First-principles data

r2SCAN+rVV10 predicts that the (10-17) surface of CaGeSe2 (R-3m) has a surface energy σ of 0.40 J m⁻². DFT (r2SCAN) gives the (100) surface of Co2Ge (Pnma) a surface energy σ of 1.44 J m⁻². r2SCAN+rVV10 predicts that Y₂CuGe₃ (111) (No. 69) has a surface energy σ of 1.05 J m⁻². DFT (r2SCAN) gives the (130) surface of Hf3SnC (Cmcm) a surface energy σ of 1.70 J m⁻². DFT (r2SCAN) predicts that the (10-17) surface of Hf2Mo2C3 (R-3m) has a surface energy σ of 1.68 J m⁻². DFT (r2SCAN) predicts that BeGeN₂ (320) (No. 33) (remark: may be polar) has a surface energy σ of 2.36 J m⁻². r2SCAN+rVV10 predicts that the (0001) facet of ikunolite (Bi₄S₃) has a surface energy σ of 0.19 J m⁻². DFT (r2SCAN) gives Ca₄TeSe₃ (101̄1) (No. 160) a surface energy σ of 0.57 J m⁻². DFT (r2SCAN) predicts that Tb₂NiSi₃ (213̄1) (No. 191) (ISPIN = 1) has a surface energy σ of 1.62 J m⁻². DFT (r2SCAN) gives MgZr₄C₃ (0001) (No. 166) a surface energy σ of 1.31 J m⁻². DFT (r2SCAN) gives Y₂Se (101̄1) (No. 166) a surface energy σ of 0.83 J m⁻². r2SCAN+rVV10 predicts that Pb₃O₂Se (310) (No. 63) has a surface energy σ of 0.28 J m⁻². DFT (r2SCAN) gives Pr₂CuSi (201̄) (No. 11) a surface energy σ of 0.86 J m⁻². r2SCAN+rVV10 gives MnNi₆As (110) (No. 225) a surface energy σ of 2.34 J m⁻². DFT (r2SCAN) gives Mg₂HgSe₃ (331̄) (No. 9) a surface energy σ of 0.41 J m⁻². DFT (r2SCAN) predicts that Cs₂LiTbCl₆ (331) (No. 225) has a surface energy σ of 0.24 J m⁻². DFT (r2SCAN) predicts that Ti₃SnN (001) (No. 63) has a surface energy σ of 1.91 J m⁻². DFT (r2SCAN) predicts that orthorhombic perovskite PbRuO₃ (100) (No. 62) (remark: perhaps lowered by a distortion) has a surface energy σ of 0.89 J m⁻². DFT (r2SCAN) predicts that the (10-1) surface of SrMg3GeN4 (Cm) (remark: may be polar) has a surface energy σ of 1.30 J m⁻². DFT (r2SCAN) predicts that Sc₂Ti₂O₇ (210) (No. 227) (remark: perhaps lowered by a distortion) has a surface energy σ of 1.18 J m⁻². r2SCAN+U gives lithium gadolinium molybdate (100) (No. 82) a surface energy σ of 0.85 J m⁻². DFT (r2SCAN) predicts that Sc₄MgIn₃ (001) (No. 51) has a surface energy σ of 1.15 J m⁻². DFT (r2SCAN) gives SbAs₃Te₆ (201) (No. 8) a surface energy σ of 0.09 J m⁻². r2SCAN+rVV10 predicts that MgHg₄Te₅ (120) (No. 82) has a surface energy σ of 0.30 J m⁻².